{"formula": "BaPd2P2", "sg": "I4/mmm", "xc": "r²SCAN", "crystal density [g/cm^3]": 7.21, "decomposition energy (negative if stable) [meV atom⁻¹]": 81, "atomisation energy per atom [eV atom⁻¹]": 4.22, "total DOS at the Fermi energy [per eV per atom]": 0.38}
{"formula": "Sc2OsZn", "sg": "Fm-3m", "xc": "r²SCAN+rVV10", "crystal density [g/cm^3]": 8.43, "decomposition energy (negative if stable) [meV atom⁻¹]": 22, "atomisation energy per atom [eV atom⁻¹]": 5.14, "total DOS at the Fermi energy [per eV per atom]": 0.45}
{"formula": "Ca8MnFe2N8", "sg": "C2/m", "xc": "r²SCAN", "crystal density [g/cm^3]": 3.28, "decomposition energy (negative if stable) [meV atom⁻¹]": 39, "atomisation energy per atom [eV atom⁻¹]": 4.48, "total DOS at the Fermi energy [per eV per atom]": 0.11}
{"formula": "BaZnSbF", "sg": "P4/nmm", "xc": "r²SCAN+rVV10", "crystal density [g/cm^3]": 6.02, "decomposition energy (negative if stable) [meV atom⁻¹]": -27, "atomisation energy per atom [eV atom⁻¹]": 3.93}
{"formula": "Ba2Cu(PO4)2", "sg": "C2/m", "xc": "r²SCAN+U", "crystal density [g/cm^3]": 4.21, "decomposition energy (negative if stable) [meV atom⁻¹]": -15}
{"formula": "Ca3Pt7B2", "sg": "R-3m", "xc": "r²SCAN", "crystal density [g/cm^3]": 12.65, "decomposition energy (negative if stable) [meV atom⁻¹]": -39, "atomisation energy per atom [eV atom⁻¹]": 5.78, "total DOS at the Fermi energy [per eV per atom]": 0.19}
{"formula": "Rb3Se5", "sg": "P1", "xc": "r²SCAN", "crystal density [g/cm^3]": 3.70, "decomposition energy (negative if stable) [meV atom⁻¹]": 45, "atomisation energy per atom [eV atom⁻¹]": 2.72}
{"formula": "Sc2SnTe4", "sg": "C2/m", "xc": "r²SCAN+rVV10", "crystal density [g/cm^3]": 5.37, "decomposition energy (negative if stable) [meV atom⁻¹]": 44, "atomisation energy per atom [eV atom⁻¹]": 4.20}
{"formula": "NiCu7", "sg": "Fm-3m", "xc": "r²SCAN", "crystal density [g/cm^3]": 9.24, "decomposition energy (negative if stable) [meV atom⁻¹]": 5, "total DOS at the Fermi energy [per eV per atom]": 0.30}
{"formula": "SiSe2", "sg": "P21/c", "xc": "r²SCAN+rVV10", "crystal density [g/cm^3]": 3.65, "decomposition energy (negative if stable) [meV atom⁻¹]": -500, "atomisation energy per atom [eV atom⁻¹]": 3.91, "observed": "SiSe2 (Ibam): density = 3.65 g/cm³; SiSe2 (phase not stated): cohesive energy = 3.61 eV per atom (heats of formation)"}
{"formula": "Zn2GeSe4", "sg": "I-42m", "xc": "r²SCAN", "crystal density [g/cm^3]": 5.02, "decomposition energy (negative if stable) [meV atom⁻¹]": 10, "atomisation energy per atom [eV atom⁻¹]": 3.03}
{"formula": "LaNi3Si2", "sg": "P63/mmc", "xc": "r²SCAN", "crystal density [g/cm^3]": 6.67, "decomposition energy (negative if stable) [meV atom⁻¹]": 29, "atomisation energy per atom [eV atom⁻¹]": 5.22, "total DOS at the Fermi energy [per eV per atom]": 0.60}
{"formula": "Sc3InS6", "sg": "I41/amd", "xc": "r²SCAN+rVV10", "crystal density [g/cm^3]": 3.23, "decomposition energy (negative if stable) [meV atom⁻¹]": 20, "atomisation energy per atom [eV atom⁻¹]": 5.19}
{"formula": "Mg7Pd2Ga2", "sg": "C2/m", "xc": "r²SCAN", "crystal density [g/cm^3]": 4.37, "decomposition energy (negative if stable) [meV atom⁻¹]": 90, "atomisation energy per atom [eV atom⁻¹]": 2.65, "total DOS at the Fermi energy [per eV per atom]": 0.26}
{"formula": "chromium(III) tantalate", "sg": "P2/c", "xc": "r²SCAN+U", "crystal density [g/cm^3]": 7.69, "decomposition energy (negative if stable) [meV atom⁻¹]": -26}
{"formula": "dysprosium sesquiselenide", "sg": "Pnma", "xc": "HSE06+D3", "crystal density [g/cm^3]": 8.10, "decomposition energy (negative if stable) [meV atom⁻¹]": -86}
{"formula": "SrAg2SiS4", "sg": "I-42m", "xc": "r²SCAN", "crystal density [g/cm^3]": 4.35, "decomposition energy (negative if stable) [meV atom⁻¹]": -13, "atomisation energy per atom [eV atom⁻¹]": 4.01, "observed": "density = 4.379 g/cm³ (tetragonal, X-ray density)"}
{"formula": "MgHgCd2S4", "sg": "I-42m", "xc": "r²SCAN", "crystal density [g/cm^3]": 4.84, "decomposition energy (negative if stable) [meV atom⁻¹]": 20, "atomisation energy per atom [eV atom⁻¹]": 2.88}
{"formula": "Fe3Co4Si", "sg": "R-3m", "xc": "r²SCAN", "crystal density [g/cm^3]": 7.98, "decomposition energy (negative if stable) [meV atom⁻¹]": 12, "atomisation energy per atom [eV atom⁻¹]": 5.00, "total DOS at the Fermi energy [per eV per atom]": 0.25}
{"formula": "ThB2C", "sg": "R-3m", "xc": "r²SCAN", "crystal density [g/cm^3]": 8.89, "decomposition energy (negative if stable) [meV atom⁻¹]": -7, "atomisation energy per atom [eV atom⁻¹]": 7.06, "total DOS at the Fermi energy [per eV per atom]": 0.17}
{"formula": "Bi4SnTe7", "sg": "P-3m1", "xc": "optB86b-vdW", "crystal density [g/cm^3]": 7.47, "decomposition energy (negative if stable) [meV atom⁻¹]": 0}
{"formula": "roterbärite (BiCuPdSe3)", "xc": "r²SCAN", "crystal density [g/cm^3]": 7.38, "decomposition energy (negative if stable) [meV atom⁻¹]": -19, "atomisation energy per atom [eV atom⁻¹]": 3.35}
{"formula": "Cu3SiS4", "sg": "I-42m", "xc": "r²SCAN", "crystal density [g/cm^3]": 4.14, "decomposition energy (negative if stable) [meV atom⁻¹]": -18, "atomisation energy per atom [eV atom⁻¹]": 4.05, "total DOS at the Fermi energy [per eV per atom]": 0.83}
{"formula": "CaTaB4", "sg": "Pbam", "xc": "r²SCAN", "crystal density [g/cm^3]": 6.62, "decomposition energy (negative if stable) [meV atom⁻¹]": 171, "atomisation energy per atom [eV atom⁻¹]": 6.22, "total DOS at the Fermi energy [per eV per atom]": 0.31}